DFT results

compound, case, theory, remark, "adatom adsorption energy vs. free atom, sign chosen so that positive means bound [eV]"
isolated Ti adatom on H-terminated Si(100)-(2×1) (one H per dimer atom), allowing chemical reaction with the surface, HSE06+D3(BJ)//r²SCAN+rVV10, "the same calculation in r2SCAN+rVV10 missed its lab check; an atom lies within the surface; it reacts with the surface, and a lower structure may well be missing", 2.90
single Cu adatom on α-cristobalite SiO2(101) with 4.9 Si-H per nm², unreacted with the surface, rev-vdW-DF2, the same calculation in r2SCAN+rVV10 missed its lab check, 0.17